Calculated properties

the gas-phase dissociative electron attachment e⁻ + Ir(OAc)2 → Ir(OAc) + OAc⁻
functional: ωB97M-V//ωB97X-D3(BJ)
remark: not checked against measurements; a ground state's spin is unsure
thermochemical threshold energy at 0 K: 1.89 eV

dissociative electron attachment to gas-phase TaCl2Br yielding Cl⁻ and TaClBr
functional: ωB97M-V//ωB97X-D3(BJ)
remark: not checked against measurements; a ground state's spin is unsure
thermochemical threshold energy at 0 K: 1.21 eV

NCO⁻ formation from Te(NCO)2 by gas-phase DEA with loss of neutral Te(NCO)
functional: PBE0-D3(BJ)//ωB97X-D3(BJ)
remark: not checked against measurements
thermochemical threshold energy at 0 K: -0.92 eV

dissociative electron attachment to gas-phase Si(SiCl3)Cl2 yielding Cl⁻ and Si(SiCl3)Cl
functional: CCSD(T)//ωB97X-D3(BJ)
remark: not checked against measurements
thermochemical threshold energy at 0 K: -0.14 eV

the gas-phase dissociative ionization e⁻ + ScCl3(NH3) → ScCl3 + NH3⁺ + 2 e⁻
functional: r2SCAN-D4//ωB97X-D3(BJ)
remark: not checked against measurements
thermochemical threshold energy at 0 K: 11.49 eV

Cl⁺ fragment ion production via e⁻ + RhHCl → RhH + Cl⁺ + 2e⁻ in the gas phase
functional: B2GP-PLYP-D3(BJ)//ωB97X-D3(BJ)
remark: not checked against measurements
thermochemical threshold energy at 0 K: 16.05 eV

gas-phase dissociative electron attachment e⁻ + Hf(OMe)4(NCMe) → Hf(OMe)3(NCMe) + OCH3⁻, NCMe: acetonitrile
functional: PBE0-D3(BJ)//ωB97X-D3(BJ)
remark: not checked against measurements
thermochemical threshold energy at 0 K: 2.57 eV

gas-phase dissociative ionization e⁻ + SbH(NHMe)2 → Sb(NHMe)2 + H⁺ + 2 e⁻
functional: CCSD(T)//ωB97X-D3(BJ)
remark: not checked against measurements
thermochemical threshold energy at 0 K: 16.36 eV